Within LAK on r2SCAN geometries, a Zn atom (bonded to 4 O; 3.89 Å from the defect) at an O vacancy (charge 0; the missing O was bonded to 4 Zn; nearest metals Zn at 1.6 Å, Zn at 1.7 Å, Zn at 1.8 Å, Zn at 2.0 Å and Zn at 3.4 Å) in amorphous In-Zn-O with In:Zn = 1:5 (remark: such values missed their lab check; a learned potential made the glass) is found to have a C_Q (e²qQ/h) of ⁶⁷Zn of 16.4 MHz. A Zn atom (bonded to 4 O; 3.46 Å from the defect) at an O vacancy (charge +2; the missing O was bonded to 2 In, 1 Ga and 1 Zn; nearest metals Zn at 2.2 Å, Ga at 2.3 Å, In at 2.5 Å, In at 2.5 Å and Ga at 3.2 Å) in amorphous 4:1:1 indium-gallium-zinc oxide was studied in LAK on r2SCAN geometries (remark: such values missed their lab check; a learned potential made the glass; includes a lasting rearrangement of the glass), where its C_Q (e²qQ/h) of ⁶⁷Zn equals -13.4 MHz. Within LAK on r2SCAN geometries, a Zn atom (bonded to 4 O; 3.87 Å from the defect) at an O vacancy holding two H (charge +2; as one H on metal and a hydroxyl; the missing O was bonded to 3 In; nearest metals In at 1.9 Å, In at 2.3 Å, In at 2.7 Å, Zn at 3.3 Å and Zn at 3.4 Å) in amorphous In-Zn-O with In:Zn = 1:1 (remark: such values missed their lab check; a learned potential made the glass; includes a lasting rearrangement of the glass) is found to have a C_Q (e²qQ/h) of ⁶⁷Zn of 16.8 MHz. A Zn atom (bonded to 4 O at 1.94 to 2.08 Å) (the higher in coupling of 2 such) in amorphous 1:2:1 indium-gallium-zinc oxide (melt-quench model no. 7, without defects) was studied in DFT (r2SCAN) (remark: such values missed their lab check; a learned potential made the glass; the sign means little, as η is near 1), where its C_Q (e²qQ/h) of ⁶⁷Zn equals 22.3 MHz and its quadrupole asymmetry parameter η equals 0.99. Within DFT (r2SCAN), a Zn atom (bonded to 4 O at 1.95 to 2.07 Å) in amorphous 2:1:2 indium-gallium-zinc oxide (melt-quench model no. 6, without defects) (remark: such values missed their lab check; a learned potential made the glass) is found to have a C_Q (e²qQ/h) of ⁶⁷Zn of 13.6 MHz and a quadrupole asymmetry parameter η of 0.33. A Zn atom (neighbours O at 1.94, 1.97, 1.98 and 2.05 Å; nearest metal Zn at 2.49 Å; 3.64 Å from the defect) at interstitial H (charge +1; as a hydroxyl; nearest metals In at 2.6 Å, In at 2.7 Å, In at 2.7 Å, Zn at 2.8 Å and In at 2.9 Å) in amorphous In-Zn-O with In:Zn = 2:1 was studied in HSE06 on r2SCAN geometries (remark: such values missed their lab check; a learned potential made the glass; includes a lasting rearrangement of the glass), where its C_Q (e²qQ/h) of ⁶⁷Zn equals 27.2 MHz and its quadrupole asymmetry parameter η equals 0.47. Within HSE06 on r2SCAN geometries, a Zn atom (bonded to 4 O; to 3 O without the defect; 3.27 Å from the defect) at interstitial H (charge -1; as a hydroxyl; nearest metals Zn at 2.2 Å, In at 2.4 Å, In at 2.6 Å, Zn at 2.7 Å and Zn at 2.8 Å) in amorphous 2:1:3 indium-gallium-zinc oxide (remark: such values missed their lab check; a learned potential made the glass; it may ionize in a larger cell; metals trap two of the electrons, and in HSE06 such forms are almost never as stable as charge +1) is found to have a C_Q (e²qQ/h) of ⁶⁷Zn of 30.4 MHz. A Zn atom (bonded to 4 O at 1.96 to 2.01 Å) in amorphous Ga-Zn-O with Ga:Zn = 1:5 (melt-quench model no. 3, without defects) was studied in DFT (r2SCAN) (remark: such values missed their lab check; a learned potential made the glass; the sign means little, as η is near 1), where its C_Q (e²qQ/h) of ⁶⁷Zn equals 7.7 MHz and its quadrupole asymmetry parameter η equals 0.94. Within LAK on r2SCAN geometries, a Zn atom (neighbours O at 1.88, 1.93 and 1.99 Å; H at 1.65 Å; nearest metal Ga at 2.88 Å; 1.65 Å from the defect) at an O vacancy holding one H (charge +1; as H on metal; the missing O was bonded to 1 Ga and 2 Zn; nearest metals Zn at 2.0 Å, Ga at 2.1 Å, Zn at 2.3 Å, Ga at 2.9 Å and Ga at 3.2 Å) in amorphous Ga-Zn-O with Ga:Zn = 1:1 (remark: such values missed their lab check; a learned potential made the glass) is found to have a C_Q (e²qQ/h) of ⁶⁷Zn of 15.9 MHz and a quadrupole asymmetry parameter η of 0.64. Within DFT (r2SCAN), a Zn atom (bonded to 4 O; 3.98 Å from the defect) at an O vacancy (charge +2; the missing O was bonded to 1 Ga and 2 Zn; nearest metals Zn at 1.8 Å, Ga at 1.9 Å, Zn at 2.2 Å, Ga at 3.1 Å and Zn at 3.4 Å) in amorphous Ga-Zn-O with Ga:Zn = 1:2 (remark: such values missed their lab check; a learned potential made the glass; includes a lasting rearrangement of the glass) is found to have a C_Q (e²qQ/h) of ⁶⁷Zn of -13.4 MHz and a quadrupole asymmetry parameter η of 0.50. Within LAK on r2SCAN geometries, a Zn atom (neighbours O at 1.94, 2.00 and 2.01 Å; H at 1.73 Å; nearest metal Zn at 2.99 Å; 1.73 Å from the defect) at an O vacancy holding two H (charge 0; as two H on metals; the missing O was bonded to 4 Zn; nearest metals Zn at 1.9 Å, Zn at 1.9 Å, Zn at 1.9 Å, Zn at 2.2 Å and Ga at 3.5 Å) in amorphous 5:1:6 indium-gallium-zinc oxide (remark: such values missed their lab check; a learned potential made the glass) is found to have a C_Q (e²qQ/h) of ⁶⁷Zn of -13.2 MHz and a quadrupole asymmetry parameter η of 0.37. A Zn atom (bonded to 4 O; 3.27 Å from the defect) at an O vacancy holding one H (charge +1; as H on metal; the missing O was bonded to 2 In and 2 Zn; nearest metals Zn at 1.9 Å, In at 2.1 Å, In at 2.2 Å, Zn at 2.7 Å and Zn at 3.4 Å) in amorphous In-Zn oxide (In:Zn = 1:2) was studied in HSE06 on r2SCAN geometries (remark: such values missed their lab check; a learned potential made the glass; includes a lasting rearrangement of the glass), where its C_Q (e²qQ/h) of ⁶⁷Zn equals 13.3 MHz.